Computed values

Task: estimate the DFT-LDA result for LiCu$_2$VSe$_2$S$_2$ [P2].
Answer: polycrystalline shear modulus in the Voigt-Reuss-Hill approximation 12.95 GPa, Young's modulus E in the Hill approximation 34.03 GPa, maximum zone-centre phonon frequency ω$_{max}$ of the modelled cell 483.2 cm-1, energy relative to the composition-weighted average of LiCu$_2$VSe$_4$ and LiCu$_2$VS$_4$ in their P$\bar{4}$2m forms -3.858 meV/atom, ν (Hill average) 0.314 and polycrystalline P-wave velocity 3.412 km s⁻¹

Task: estimate the SevenNet-l3i5 (machine-learned potential) result for LiAlSnS$_4$ [I$\bar{4}$].
Answer: polycrystalline shear modulus in the Voigt-Reuss-Hill approximation 14.27 GPa, Young's modulus E in the Hill approximation 35.91 GPa, C$_{11}$ 35.06 GPa, C$_{12}$ 12.55 GPa, C$_{13}$ 23.29 GPa and C$_{33}$ 42.84 GPa

Q: What does MACE-MPA-0 (machine-learned potential) give for Hg5S3SeTe [R3m]?
A: The polycrystalline shear modulus in the Voigt-Reuss-Hill approximation is 13.80 GPa, the Young's modulus E in the Hill approximation is 37.26 GPa, the C$_{11}$ is 64.31 GPa, the C$_{12}$ is 31.41 GPa, the C$_{13}$ is 26.98 GPa and the C$_{33}$ is 73.75 GPa.

Task: estimate the PET-OMat-S (machine-learned potential) result for LiTlS [P3m1].
Answer: polycrystalline shear modulus in the Voigt-Reuss-Hill approximation 5.31 GPa, Young's modulus E in the Hill approximation 14.27 GPa, C$_{11}$ 39.88 GPa, C$_{12}$ 16.21 GPa, C$_{13}$ 2.40 GPa and C$_{33}$ 24.26 GPa

Task: estimate the PET-MAD-S 1.6 (machine-learned potential) result for NaBaTeF [P4/nmm].
Answer: polycrystalline shear modulus in the Voigt-Reuss-Hill approximation 17.48 GPa, Young's modulus E in the Hill approximation 44.43 GPa, C$_{11}$ 65.11 GPa, C$_{12}$ 11.44 GPa, C$_{13}$ 24.59 GPa and C$_{33}$ 41.46 GPa

Task: estimate the PET-MAD-S 1.6 (machine-learned potential) result for Ag$_7$P [Fm$\bar{3}$m].
Answer: polycrystalline shear modulus in the Voigt-Reuss-Hill approximation 26.27 GPa, Young's modulus E in the Hill approximation 71.61 GPa, C$_{11}$ 105.7 GPa, C$_{12}$ 77.67 GPa, C$_{44}$ 39.98 GPa and ν (Hill average) 0.363

Task: estimate the PET-OMat-S (machine-learned potential) result for BaNi$_2$Cu$_3$ [P6/mmm].
Answer: polycrystalline shear modulus in the Voigt-Reuss-Hill approximation 34.93 GPa, Young's modulus E in the Hill approximation 92.39 GPa, C$_{11}$ 110.9 GPa, C$_{12}$ 62.11 GPa, C$_{13}$ 72.48 GPa and C$_{33}$ 164.7 GPa

Task: estimate the PET-OMAD-S (machine-learned potential) result for BeCd2S3 [I-4m2].
Answer: polycrystalline shear modulus in the Voigt-Reuss-Hill approximation 24.82 GPa, Young's modulus E in the Hill approximation 66.54 GPa, C$_{11}$ 104.7 GPa, C$_{12}$ 36.90 GPa, C$_{13}$ 60.36 GPa and C$_{33}$ 105.5 GPa

Q: What does PET-OMat-S (machine-learned potential) give for Pb$_4$Se$_3$S [Cm]?
A: The polycrystalline shear modulus in the Voigt-Reuss-Hill approximation is 3.79 GPa, the Young's modulus E in the Hill approximation is 9.73 GPa, the ν (Hill average) is 0.282, the polycrystalline P-wave velocity is 1.489 km s⁻¹, the S-wave velocity of the polycrystalline material is 0.820 km s⁻¹ and the elastic-constant Debye temperature T$_D$ is 79.29 K.

Q: What does PET-MAD-S 1.6 (machine-learned potential) give for NbMo$_2$Al [Ama2]?
A: The polycrystalline shear modulus in the Voigt-Reuss-Hill approximation is 109.3 GPa, the Young's modulus E in the Hill approximation is 271.8 GPa, the ν (Hill average) is 0.243, the polycrystalline P-wave velocity is 6.296 km s⁻¹, the S-wave velocity of the polycrystalline material is 3.666 km s⁻¹ and the elastic-constant Debye temperature T$_D$ is 481.3 K.

Q: What does PET-OMat-S (machine-learned potential) give for Zn$_3$InAlSe$_5$S [R3]?
A: The polycrystalline shear modulus in the Voigt-Reuss-Hill approximation is 22.23 GPa, the Young's modulus E in the Hill approximation is 56.14 GPa, the C$_{11}$ is 66.59 GPa, the C$_{12}$ is 27.07 GPa, the C$_{13}$ is 19.41 GPa and the C$_{33}$ is 91.96 GPa.

Task: estimate the PET-OMAD-S (machine-learned potential) result for Al$_2$AsSb [R3m].
Answer: polycrystalline shear modulus in the Voigt-Reuss-Hill approximation 31.27 GPa, Young's modulus E in the Hill approximation 79.23 GPa, C$_{11}$ 102.3 GPa, C$_{12}$ 33.63 GPa, C$_{13}$ 31.58 GPa and C$_{33}$ 112.2 GPa

Task: estimate the PET-OMAD-S (machine-learned potential) result for In$_6$GaAlSb$_8$ [R3m].
Answer: polycrystalline shear modulus in the Voigt-Reuss-Hill approximation 21.58 GPa, Young's modulus E in the Hill approximation 55.35 GPa, C$_{11}$ 73.94 GPa, C$_{12}$ 25.80 GPa, C$_{13}$ 24.76 GPa and C$_{33}$ 83.59 GPa

Q: What does PET-OMat-S+D3(BJ) (machine-learned potential) give for TiSeHI [R3m]?
A: The polycrystalline shear modulus in the Voigt-Reuss-Hill approximation is 32.57 GPa, the Young's modulus E in the Hill approximation is 81.67 GPa, the C$_{11}$ is 159.9 GPa, the C$_{12}$ is 46.00 GPa, the C$_{13}$ is 15.68 GPa and the C$_{33}$ is 71.68 GPa.

Q: What does DFT-LDA give for CsAcSe2 [P63/mmc]?
A: The polycrystalline shear modulus in the Voigt-Reuss-Hill approximation is 18.06 GPa, the Young's modulus E in the Hill approximation is 46.32 GPa, the C$_{11}$ is 59.75 GPa, the C$_{12}$ is 25.22 GPa and the C$_{13}$ is 23.53 GPa.

Q: What does PET-OMAD-S (machine-learned potential) give for Ca3Sr3As4P2 [P-62m]?
A: The polycrystalline shear modulus in the Voigt-Reuss-Hill approximation is 25.49 GPa, the Young's modulus E in the Hill approximation is 64.71 GPa, the C$_{11}$ is 78.31 GPa, the C$_{12}$ is 36.56 GPa, the C$_{13}$ is 27.22 GPa and the C$_{33}$ is 82.11 GPa.

Task: estimate the SevenNet-l3i5 (machine-learned potential) result for Zr3Ag2PdAl3 [P-62m].
Answer: polycrystalline shear modulus in the Voigt-Reuss-Hill approximation 27.66 GPa, Young's modulus E in the Hill approximation 76.89 GPa, C$_{11}$ 149.4 GPa, C$_{12}$ 104.0 GPa, C$_{13}$ 99.77 GPa and C$_{33}$ 141.1 GPa

Task: estimate the PET-MAD-S 1.6 (machine-learned potential) result for Hg$_2$Mg$_2$S$_3$Se [Pmm2].
Answer: polycrystalline shear modulus in the Voigt-Reuss-Hill approximation 16.82 GPa, Young's modulus E in the Hill approximation 45.69 GPa, ν (Hill average) 0.358, polycrystalline P-wave velocity 3.846 km s⁻¹, S-wave velocity of the polycrystalline material 1.808 km s⁻¹ and elastic-constant Debye temperature T$_D$ 206.6 K

Q: What does PET-MAD-S 1.6 (machine-learned potential) give for TaRh$_2$Al$_3$ [P4/mmm]?
A: The polycrystalline shear modulus in the Voigt-Reuss-Hill approximation is 100.9 GPa, the Young's modulus E in the Hill approximation is 252.5 GPa, the C$_{11}$ is 315.1 GPa, the C$_{12}$ is 95.43 GPa, the C$_{13}$ is 109.2 GPa and the C$_{33}$ is 269.6 GPa.

Q: What does GGA-PBEsol give for YBO$_2$Se [Cmc2$_1$]?
A: The polycrystalline shear modulus in the Voigt-Reuss-Hill approximation is 18.27 GPa, the Young's modulus E in the Hill approximation is 49.41 GPa, the ν (Hill average) is 0.352, the polycrystalline P-wave velocity is 4.677 km s⁻¹, the S-wave velocity of the polycrystalline material is 2.233 km s⁻¹ and the elastic-constant Debye temperature T$_D$ is 279.7 K.

Task: estimate the GGA-PBEsol result for K$_2$N$_3$I [P4/mbm].
Answer: polycrystalline shear modulus in the Voigt-Reuss-Hill approximation 11.27 GPa, Young's modulus E in the Hill approximation 28.11 GPa, C$_{11}$ 36.62 GPa, C$_{12}$ 15.97 GPa and C$_{13}$ 7.41 GPa

Q: What does MACE-MPA-0 (machine-learned potential) give for LuAlTa$_2$O$_8$ [P2/m]?
A: The polycrystalline shear modulus in the Voigt-Reuss-Hill approximation is 96.95 GPa, the Young's modulus E in the Hill approximation is 249.9 GPa, the ν (Hill average) is 0.289, the polycrystalline P-wave velocity is 6.315 km s⁻¹, the S-wave velocity of the polycrystalline material is 3.442 km s⁻¹ and the elastic-constant Debye temperature T$_D$ is 503.5 K.

Q: What does PET-OMAD-S (machine-learned potential) give for CaLaAsSe [R3m]?
A: The polycrystalline shear modulus in the Voigt-Reuss-Hill approximation is 25.36 GPa, the Young's modulus E in the Hill approximation is 65.18 GPa, the C$_{11}$ is 83.95 GPa, the C$_{12}$ is 33.19 GPa, the C$_{13}$ is 38.35 GPa and the C$_{33}$ is 68.89 GPa.

Q: What does GGA-PBEsol give for Rb$_2$TaNbO$_6$ [R3m]?
A: The polycrystalline shear modulus in the Voigt-Reuss-Hill approximation is 37.20 GPa, the Young's modulus E in the Hill approximation is 101.5 GPa, the C$_{11}$ is 237.7 GPa, the C$_{12}$ is 87.72 GPa and the C$_{13}$ is 55.27 GPa.